Computed values

zincblende gallium nitride, uniaxially strained by +2.25% along [111]; Stillinger-Weber (force field); energy relative to the unstrained cell: 5.564 meV/atom; uniaxial stress, positive in tension: 6.954 GPa
kesterite CZTSe, -0.5% (100) biaxial strain; DFT (PBEsol); energy relative to the unstrained cell: 0.249 meV/atom; mean in-plane stress, positive in tension: -0.358 GPa
dicopper tin trisulfide (Imm2, no. 44), +1% (001) biaxial strain; MACE-MPA-0 (machine-learned potential); energy relative to the unstrained cell: 0.769 meV/atom; mean in-plane stress, positive in tension: 0.597 GPa
AlAs$_4$Ga$_2$In (Pmm2, no. 25), +2.4% (100) biaxial strain; DFT (r2SCAN); energy relative to the unstrained cell: 12.50 meV/atom; mean in-plane stress, positive in tension: 3.358 GPa